Computed values

At the a switching path (energies and Berry phases in r²SCAN+rVV10) level, NaMgBi (Cmc21, orthorhombic) shows an intrinsic coercive field of 21.9 MV/cm and an intrinsic coercive field relative to the depolarization field P/ε_0 of 12.86 %.

At the a switching path (energies and Berry phases in r²SCAN) level, Na2TiMoO6 (R3, rhombohedral) shows an intrinsic coercive field of 5.6 MV/cm.